Computed values

Q: What does DFT (r2SCAN) give for InZnLa2 (#123)?
A: The bulk modulus is 49 GPa.

Task: estimate the DFT (r2SCAN) result for V12AuGa3 (Pmmm).
Answer: bulk modulus 139 GPa

Task: estimate the DFT (r2SCAN) result for AlScCa2Se5 (#36).
Answer: bulk modulus 45 GPa

Q: What does DFT (r2SCAN) give for Fe2CoGe (F-43m)?
A: The bulk modulus is 179 GPa.

Task: estimate the r²SCAN+rVV10 result for BiZnBaSb (#139).
Answer: bulk modulus 41 GPa

Task: estimate the DFT (r2SCAN) result for Ni2NdSi2 (#139).
Answer: bulk modulus 136 GPa

Q: What does DFT (r2SCAN) give for Ca2Co2Ir3B4 (Fmmm)?
A: The bulk modulus is 187 GPa.

Q: What does DFT (r2SCAN) give for Y3Mg3CuAgGa (P-6)?
A: The bulk modulus is 63 GPa.

Q: What does DFT (r2SCAN) give for V2BaTeO8 (#14)?
A: The bulk modulus is 41 GPa.

Task: estimate the DFT (r2SCAN) result for ordered MgHf0.5Zr0.5Rh2 (#123).
Answer: bulk modulus 167 GPa

Task: estimate the r²SCAN+rVV10 result for Zr2Te3 (#12).
Answer: bulk modulus 56 GPa

Q: What does DFT (r2SCAN) give for FeTi6Sb2 (#189)?
A: The bulk modulus is 123 GPa.

Task: estimate the DFT (r2SCAN) result for TiMo3 (Fm-3m).
Answer: bulk modulus 230 GPa

Task: estimate the DFT (r2SCAN) result for MnScLaGe2 (#119).
Answer: bulk modulus 77 GPa

Task: estimate the DFT (r2SCAN) result for Ag4K2S3 (#12).
Answer: bulk modulus 38 GPa

Q: What does DFT (r2SCAN) give for RhZrHf (#63)?
A: The bulk modulus is 148 GPa.